Relaxed structures from a DFT study of these cases:
- the reaction Pb(Me2amd)* + F* + H(Me2amd)(g) → Pb(Me2amd)2* + HF(g) (Me2amd = N,N'-dimethylacetamidinate) at a top Pb atom (originally bonded to 7 F) on β-PbF2(111)
- the reaction Pb(Me2amd)2* → Pb vacancy + Pb(Me2amd)2(g) (Me2amd = N,N'-dimethylacetamidinate) at a top Pb atom (originally bonded to 7 F) on β-PbF2(111)
- the reaction Pb* + 2 F* → Pb vacancy + PbF2(g) at a top Pb atom (originally bonded to 7 F) on β-PbF2(111)
- the reaction Pb* + 2 F* + 2 H(Me2amd)(g) → Pb vacancy + Pb(Me2amd)2(g) + 2 HF(g) (Me2amd = N,N'-dimethylacetamidinate) at a top Pb atom (originally bonded to 7 F) on β-PbF2(111)
- the etch reaction PbF2(s) + 2 H(Me2amd)(g) → Pb(Me2amd)2(g) + 2 HF(g) (Me2amd = N,N'-dimethylacetamidinate) of bulk PbF2 (Fm-3m)
- a top Pb atom (originally bonded to 7 F) carrying 1 Me2amd (the surface has 1 F fewer; Me2amd = N,N'-dimethylacetamidinate) on β-PbF2(111)
- a top Pb atom (originally bonded to 7 F) carrying 2 Me2amd (the surface has 2 F fewer; Me2amd = N,N'-dimethylacetamidinate) on β-PbF2(111)

They can include metastable forms and reference structures, such as a clean host or a free molecule. Learned potentials proposed many of the starting structures, and made any amorphous part.

A slab (C8F52H18N4Pb27), relaxed in r2SCAN+rVV10 with the first 18 atoms held:
109
Lattice="12.4969 0 0 6.2484 10.8226 0 0 0 27.5" pbc="T T F"
F 4.166 0.001 6.001
F 8.331 0.001 6
F 12.496 0.004 6
F 2.083 3.609 6.001
F 6.249 3.609 6
F 10.413 3.61 6.001
F 4.167 7.217 6
F 8.331 7.219 6
F 12.497 7.216 6.001
Pb 4.162 2.405 6.655
Pb 8.329 2.406 6.654
Pb 12.493 2.402 6.655
Pb 6.244 6.012 6.654
Pb 10.411 6.012 6.655
Pb 14.575 6.012 6.655
Pb 8.329 9.618 6.656
Pb 12.495 9.621 6.655
Pb 16.66 9.619 6.654
F 2.074 1.213 7.544
F 6.26 1.212 7.548
F 10.415 8.414 7.547
F 10.411 1.204 7.561
F 4.166 4.813 7.581
F 8.325 4.805 7.568
F 12.502 4.806 7.57
F 6.236 8.417 7.561
F 14.591 8.419 7.559
F 4.168 2.326 9.089
F 8.365 2.399 9.104
F 12.46 2.382 9.099
F 6.291 6.046 9.101
F 10.409 6.039 9.079
F 14.527 6.051 9.102
F 8.355 9.609 9.075
F 12.468 9.611 9.077
F 16.669 9.663 9.107
Pb 2.086 1.203 9.982
Pb 6.245 1.212 9.997
Pb 10.414 1.206 10.018
Pb 4.164 4.836 10.013
Pb 8.313 4.807 10.023
Pb 12.506 4.821 10.017
Pb 6.223 8.401 10.031
Pb 10.424 8.407 9.992
Pb 14.589 8.402 10.041
F 6.25 3.604 10.624
F 14.567 3.6 10.576
F 16.659 7.245 10.716
F 12.482 7.228 10.938
F 10.427 10.804 10.944
F 8.366 0.002 10.981
F 10.416 3.614 11.032
F 8.344 7.224 10.966
F 18.699 10.817 10.975
F 2.076 1.067 12.505
F 6.246 1.129 12.524
F 14.542 8.339 12.55
F 10.399 1.22 12.585
F 8.342 4.841 12.573
F 4.19 4.931 12.574
F 12.582 4.876 12.576
F 6.253 8.327 12.56
F 10.373 8.347 12.563
Pb 0.013 -0.001 13.367
Pb 8.329 0.029 13.374
Pb 2.053 3.543 13.363
Pb 6.163 3.569 13.422
Pb 10.361 3.627 13.424
Pb 8.405 7.258 13.396
Pb 10.42 10.799 13.371
Pb 12.511 7.222 13.454
Pb 4.184 7.213 13.586
F 4.184 2.353 14.076
F 8.281 2.416 14.108
F 12.582 2.373 14.066
F 10.411 6.038 14.146
F 8.354 9.57 14.101
F 12.46 9.577 14.087
F 16.64 9.586 14.066
N 14.689 6.688 15.287
H 14.306 8.739 15.282
N 5.968 6.718 15.417
H 5.812 8.797 15.392
N 14.648 4.398 15.605
N 5.998 4.42 15.69
H 1.938 2.36 15.958
H 5.785 2.382 16.033
C 6.195 8.013 16.046
C 14.677 7.981 15.973
C 14.857 5.611 16.074
C 6.196 5.636 16.171
H 7.256 8.24 16.221
H 15.665 8.322 16.313
C 2.304 3.25 16.478
C 6.172 3.263 16.552
H 3.348 3.057 16.749
H 7.222 3.059 16.796
H 14.005 7.994 16.838
H 5.673 8.127 17.005
H 14.21 3.339 17.396
H 5.612 3.342 17.491
C 15.282 5.779 17.517
C 6.689 5.815 17.593
H 7.43 6.611 17.648
H 15.844 6.699 17.661
H 3.402 4.941 17.836
H 7.131 4.906 17.989
H 14.41 5.816 18.176
H 5.863 6.104 18.249

A slab (C8F52H18N4Pb27), relaxed in r2SCAN+rVV10 with the first 18 atoms held:
109
Lattice="12.4969 0 0 6.2484 10.8226 0 0 0 27.5" pbc="T T F"
F 4.166 0.001 6.001
F 8.331 0.001 6
F 12.496 0.004 6
F 2.083 3.609 6.001
F 6.249 3.609 6
F 10.413 3.61 6.001
F 4.167 7.217 6
F 8.331 7.219 6
F 12.497 7.216 6.001
Pb 4.162 2.405 6.655
Pb 8.329 2.406 6.654
Pb 12.493 2.402 6.655
Pb 6.244 6.012 6.654
Pb 10.411 6.012 6.655
Pb 14.575 6.012 6.655
Pb 8.329 9.618 6.656
Pb 12.495 9.621 6.655
Pb 16.66 9.619 6.654
F 2.075 1.213 7.543
F 6.261 1.212 7.548
F 10.415 8.413 7.547
F 10.41 1.204 7.561
F 4.167 4.814 7.58
F 8.324 4.805 7.569
F 12.501 4.806 7.569
F 6.235 8.416 7.562
F 14.591 8.42 7.558
F 4.17 2.328 9.089
F 8.365 2.401 9.106
F 12.461 2.379 9.097
F 6.29 6.043 9.102
F 10.405 6.038 9.079
F 14.525 6.051 9.101
F 8.352 9.608 9.074
F 12.466 9.612 9.077
F 16.673 9.663 9.107
Pb 2.087 1.204 9.981
Pb 6.245 1.212 9.997
Pb 10.415 1.206 10.017
Pb 4.166 4.835 10.013
Pb 8.314 4.805 10.024
Pb 12.507 4.824 10.018
Pb 6.221 8.399 10.03
Pb 10.425 8.406 9.993
Pb 14.586 8.402 10.041
F 6.25 3.602 10.639
F 14.567 3.6 10.573
F 16.656 7.244 10.714
F 12.481 7.227 10.926
F 10.429 10.804 10.944
F 8.368 0.005 10.98
F 10.414 3.614 11.034
F 8.343 7.222 10.972
F 18.701 10.814 10.974
F 2.076 1.075 12.504
F 6.246 1.126 12.524
F 14.529 8.35 12.547
F 10.402 1.221 12.584
F 8.345 4.835 12.576
F 4.235 4.931 12.57
F 12.597 4.883 12.573
F 6.239 8.314 12.564
F 10.364 8.35 12.562
Pb 0.016 0.003 13.363
Pb 8.329 0.027 13.374
Pb 2.05 3.549 13.363
Pb 6.159 3.567 13.425
Pb 10.352 3.626 13.424
Pb 8.41 7.258 13.395
Pb 10.421 10.799 13.371
Pb 12.519 7.219 13.464
Pb 4.193 7.217 13.588
F 4.184 2.354 14.08
F 8.301 2.413 14.118
F 12.596 2.372 14.055
F 10.408 6.039 14.148
F 8.35 9.571 14.093
F 12.456 9.578 14.097
F 16.64 9.585 14.059
N 14.653 6.683 15.288
H 14.3 8.739 15.285
N 5.945 6.763 15.423
H 5.789 8.841 15.413
N 14.602 4.394 15.608
N 5.96 4.463 15.685
H 1.887 2.357 15.962
H 5.733 2.427 16.032
C 14.671 7.977 15.97
C 14.827 5.606 16.072
C 6.186 8.055 16.055
C 6.177 5.676 16.168
H 7.251 8.279 16.208
H 15.669 8.303 16.295
C 2.259 3.244 16.481
C 6.133 3.305 16.547
H 3.304 3.048 16.747
H 7.184 3.093 16.782
H 14.013 8.002 16.847
H 5.684 8.163 17.025
H 14.17 3.336 17.402
H 5.582 3.39 17.491
C 15.275 5.775 17.508
C 6.693 5.844 17.582
H 7.429 6.645 17.633
H 15.864 6.681 17.634
H 3.376 4.924 17.828
H 7.148 4.934 17.961
H 14.413 5.845 18.177
H 5.877 6.119 18.257

A slab (C8F52H18N4Pb27), relaxed in r2SCAN+rVV10 with the first 18 atoms held:
109
Lattice="12.4969 0 0 6.2484 10.8226 0 0 0 27.5" pbc="T T F"
F 4.166 0.001 6.001
F 8.331 0.001 6
F 12.496 0.004 6
F 2.083 3.609 6.001
F 6.249 3.609 6
F 10.413 3.61 6.001
F 4.167 7.217 6
F 8.331 7.219 6
F 12.497 7.216 6.001
Pb 4.162 2.405 6.655
Pb 8.329 2.406 6.654
Pb 12.493 2.402 6.655
Pb 6.244 6.012 6.654
Pb 10.411 6.012 6.655
Pb 14.575 6.012 6.655
Pb 8.329 9.618 6.656
Pb 12.495 9.621 6.655
Pb 16.66 9.619 6.654
F 2.082 1.214 7.542
F 4.171 4.817 7.545
F 10.418 8.411 7.54
F 6.257 1.217 7.56
F 10.409 1.218 7.559
F 8.331 4.804 7.566
F 12.488 4.812 7.565
F 6.235 8.41 7.555
F 14.589 8.409 7.562
F 4.161 2.354 9.094
F 8.335 2.4 9.109
F 12.503 2.369 9.096
F 6.284 5.994 9.118
F 10.396 6.014 9.1
F 14.538 5.975 9.116
F 8.35 9.647 9.078
F 12.469 9.654 9.085
F 16.672 9.689 9.112
Pb 2.095 1.193 9.968
Pb 6.256 1.213 10.009
Pb 10.403 1.211 10.009
Pb 4.175 4.843 10.03
Pb 8.313 4.815 10.036
Pb 12.494 4.844 10.026
Pb 6.204 8.387 10.042
Pb 10.432 8.41 9.982
Pb 14.597 8.393 10.05
F 4.167 7.204 10.607
F 12.476 7.209 10.755
F 4.199 0.001 10.941
F 12.481 0.028 10.934
F 6.266 3.6 10.923
F 14.552 3.577 10.934
F 8.339 7.195 10.94
F 8.329 0.017 10.983
F 10.399 3.631 11.016
F 10.382 1.22 12.548
F 2.137 1.292 12.515
F 4.194 4.676 12.467
F 12.695 4.943 12.54
F 6.317 8.414 12.506
F 10.304 8.405 12.505
F 14.519 8.443 12.521
F 6.273 1.271 12.56
F 8.308 4.842 12.567
Pb 12.483 0.007 13.307
Pb 2.078 3.529 13.313
Pb 6.134 3.566 13.43
Pb 10.285 3.603 13.396
Pb 8.375 7.315 13.367
Pb 10.454 10.796 13.365
Pb 14.572 10.767 13.403
Pb 12.514 7.222 13.476
F 12.521 2.417 13.899
Pb 16.616 7.233 13.954
F 8.392 9.64 14.013
F 16.737 9.638 13.993
F 4.219 2.338 14.06
F 8.335 2.425 14.11
F 10.431 6.094 14.114
F 12.46 9.64 14.168
H 12.503 4.484 15.082
N 13.791 6.094 15.372
N 6.001 7.242 15.528
N 4.948 5.226 15.612
H 6.629 9.221 15.592
N 15.222 7.829 15.827
H 3.596 3.661 15.854
C 12.959 5.027 15.908
C 5.668 6.152 16.227
C 6.651 8.334 16.222
H 16.343 9.532 16.177
C 14.354 6.926 16.254
C 4.328 4.21 16.444
H 7.713 8.141 16.434
H 13.538 4.294 16.487
H 12.138 5.379 16.545
C 15.71 8.847 16.738
H 5.037 3.457 16.819
H 6.168 8.595 17.172
H 14.895 9.431 17.183
H 3.807 4.633 17.314
H 16.317 8.44 17.558
C 6.064 6.018 17.678
C 13.974 6.832 17.714
H 12.925 7.11 17.848
H 7.017 6.504 17.874
H 6.131 4.974 17.974
H 14.072 5.803 18.064
H 5.317 6.495 18.322
H 14.581 7.472 18.346

A slab (C8F52H18N4Pb27), relaxed in r2SCAN+rVV10 with the first 18 atoms held:
109
Lattice="12.4969 0 0 6.2484 10.8226 0 0 0 27.5" pbc="T T F"
F 4.166 0.001 6.001
F 8.331 0.001 6
F 12.496 0.004 6
F 2.083 3.609 6.001
F 6.249 3.609 6
F 10.413 3.61 6.001
F 4.167 7.217 6
F 8.331 7.219 6
F 12.497 7.216 6.001
Pb 4.162 2.405 6.655
Pb 8.329 2.406 6.654
Pb 12.493 2.402 6.655
Pb 6.244 6.012 6.654
Pb 10.411 6.012 6.655
Pb 14.575 6.012 6.655
Pb 8.329 9.618 6.656
Pb 12.495 9.621 6.655
Pb 16.66 9.619 6.654
F 2.078 1.198 7.55
F 10.407 8.412 7.538
F 14.592 8.42 7.511
F 6.257 1.216 7.552
F 10.412 1.212 7.563
F 8.326 4.811 7.563
F 12.482 4.803 7.561
F 6.247 8.404 7.578
F 4.183 4.839 7.656
F 4.137 2.357 9.081
F 8.357 2.402 9.092
F 12.524 2.396 9.082
F 6.284 6.004 9.146
F 10.417 6.049 9.073
F 14.48 6.007 9.107
F 8.377 9.619 9.075
F 12.432 9.614 9.053
F 16.692 9.68 9.099
Pb 2.104 1.21 9.969
Pb 6.226 1.228 9.998
Pb 10.407 1.19 10.025
Pb 8.321 4.801 10.01
Pb 12.49 4.829 10.013
Pb 6.235 8.376 10.039
Pb 10.424 8.408 9.95
Pb 14.579 8.413 9.96
Pb 4.203 4.868 10.19
F 16.634 7.312 10.524
F 6.37 3.544 10.699
F 8.331 0.082 10.841
F 14.364 3.5 10.909
F 12.464 7.234 10.934
F 0.04 0.032 10.994
F 10.389 3.541 11.042
F 8.409 7.233 10.994
F 10.398 10.745 11.003
F 5.536 5.644 12.167
F 4.155 3.034 12.282
F 15.045 5.768 12.431
F 14.473 8.582 12.405
F 10.428 0.97 12.59
F 2.007 1.138 12.585
F 6.243 1.171 12.554
F 12.493 4.739 12.582
F 8.387 4.848 12.554
F 6.319 8.476 12.557
F 10.382 8.474 12.589
Pb 14.537 3.609 13.218
Pb 6.186 3.694 13.263
Pb 8.439 7.224 13.342
Pb 12.708 7.273 13.344
Pb 10.432 10.722 13.326
Pb 0.102 0.043 13.357
Pb 8.255 0.066 13.368
Pb 10.39 3.64 13.428
Pb 16.633 7.28 13.417
F 12.476 2.331 14.03
F 10.435 6.078 14.029
F 8.436 9.608 14.114
F 12.402 9.558 14.07
F 8.403 2.367 14.155
H 3.846 2.335 15.152
N 4.554 4.288 15.201
H 10.4 0.435 15.325
H 13.89 5.411 15.313
N 5.548 6.345 15.26
N 14.757 7.305 15.26
H 6.437 8.227 15.342
N 15.792 9.351 15.253
C 4.102 3.099 15.895
C 5.079 5.281 15.91
C 15.214 8.367 15.934
C 14.206 6.193 16.012
C 6.159 7.415 16.022
C 16.356 10.455 16.011
H 3.193 3.261 16.493
H 7.076 7.104 16.541
H 4.855 2.648 16.554
H 13.315 6.458 16.599
H 17.26 10.174 16.573
H 9.409 0.085 16.726
H 14.926 5.718 16.69
H 5.494 7.859 16.776
C 5.184 5.226 17.418
C 15.095 8.462 17.441
H 6.228 5.089 17.715
H 14.386 9.255 17.698
H 4.6 4.42 17.852
H 4.855 6.168 17.858
H 14.75 7.542 17.9
H 16.049 8.74 17.892

A molecule (C8H18N4Pb), relaxed in r2SCAN+rVV10:
31
C8H18N4Pb
Pb -1.623 0.923 0.955
N 0.393 1.681 0.156
C 1.745 1.793 0.632
C 0.07 1.796 -1.13
C 1.088 2.249 -2.138
N -1.173 1.474 -1.42
C -1.726 1.641 -2.739
H 2.417 1.044 0.189
H 2.184 2.782 0.444
H 1.753 1.63 1.709
H 1.522 3.205 -1.838
H 0.664 2.352 -3.133
H 1.91 1.53 -2.183
H -2.783 1.372 -2.714
H -1.668 2.673 -3.11
H -1.249 0.994 -3.487
N -0.228 -0.672 2.226
C 0.493 -0.955 3.439
C -0.412 -1.602 1.31
C 0.195 -2.971 1.426
N -1.169 -1.232 0.281
C -1.35 -2.023 -0.906
H 0.02 -1.732 4.057
H 1.529 -1.273 3.255
H 0.539 -0.05 4.046
H 1.285 -2.9 1.414
H -0.118 -3.632 0.622
H -0.081 -3.423 2.38
H -1.904 -1.43 -1.634
H -0.4 -2.305 -1.379
H -1.922 -2.943 -0.728
